gaseous ScCp2 by ωB97M-V//ωB97X-D3(BJ) => lowest-energy spin multiplicity 2
non-crystalline In–Ga–Zn oxide with [In]:[Ga]:[Zn] = 1:1:4, O atom (bonded to 1 In, 1 Ga and 2 Zn; 2.72 Å from the defect) at an O vacancy holding one H (charge -1; as H on metal; the missing O was bonded to 1 Ga and 2 Zn; nearest metals Ga at 1.6 Å, Zn at 1.7 Å, Zn at 2.3 Å, Zn at 3.1 Å and Zn at 3.2 Å) by DFT-r2SCAN (remark: not checked against measurements; a learned potential made the glass; metals trap two of the electrons, and in HSE06 such forms are almost never as stable as charge +1; without the cell's charged background, about 0.2 eV higher per unit of positive charge; with the core hole its sign may differ) => initial-state O 1s core-level shift (CLS) from the mean O binding energy in the defect-free film -0.02 eV, O 1s BE shift (initial state only, same atom, defective minus pristine) 0.07 eV